First-principles data

According to CAM-B3LYP, CuGaO2 [Pna21] (-2.4% uniaxial strain along [001], other dimensions held) has an onset of strong absorption (10 per μm) of 4.531 eV, a reflectance at 589 nm of 9.845 %, a refractive index at 589 nm of 1.915, an extinction coefficient at 589 nm of 0.000, a refractive index at 193 nm of 2.028 and an extinction coefficient at 193 nm of 0.473.

At the PET-OMat-S (machine-learned potential) level, TaNbPd [P4/nmm, tetragonal] shows a volume of 17.2 Å³ per atom.

According to DFT-PBEsol, In6P4AsSb [P3m1, trigonal] (-1% isotropic strain within the (0001) plane) has a volume of 26.9 Å³ per atom.

At the SevenNet-l3i5 (machine-learned potential) level, V6OsCo [Pm-3] shows a bulk modulus of 247 GPa.

At the DFT-r2SCAN level, HfNb4N5 [C2/m, monoclinic] shows a density of 9.386 g/cm³, a mean distance to the nearest neighbour of 2.180 Å, a lattice constant a of 10.63 Å, a lattice constant b of 3.107 Å, a lattice constant c of 7.536 Å and a β of the conventional cell of 118.2 °.

According to MACE-MPA-0 (machine-learned potential), Sc2Rh4Pd2B [I4/mmm] has a volume of 14.7 Å³ per atom.

At the DFT-HSE06 level, Na5CuN2 [I4/mmm] (at 2 GPa) (remark: doubtful) shows a calculated band gap of 0.23 eV.

At the DFT-r2SCAN level, CsLiHgF6 [P-31c, trigonal] shows a density of 4.510 g/cm³, a mean distance to the nearest neighbour of 2.128 Å, a lattice constant a of 5.422 Å and a lattice constant c of 13.14 Å.